{"formula": "Mn substituting for Co at the coincidence interface of Si-terminated CoSi2(111) with N-terminated wurtzite AlN(000-1)", "case": "area per solute 1.10 nm², supercell with 9:13 surface cells, rotation angle 13.9°, in-plane strains in AlN of 0.7% and 0.7%", "xc": "DFT (r2SCAN)", "remark": "not checked against measurements; an idealized interface, with no sites tried inside the AlN; the conductor would break within itself first; includes a transfer of charge that parted faces wouldn't have", "segregation energy at the AlN fracture surface relative to substitutional solute in bulk CoSi2 (negative if favourable) [eV]": -2.61}
{"formula": "C substitution for Si at the Si-terminated CoSi2(111) ∥ bcc Ta(110) CSL interface", "case": "interfacial solute density of one atom per 1.22 nm², 5:8 surface cells in coincidence at 24.7°, tantalum layer strained by 0.5% and -1.5%", "xc": "DFT (r2SCAN)", "remark": "not checked against measurements; an idealized interface, with no sites tried inside the Ta; the conductor would break within itself first", "E_seg^FS, substitutional solute from bulk CoSi2 to the CoSi2 fracture surface (negative = bound) [eV]": -1.07}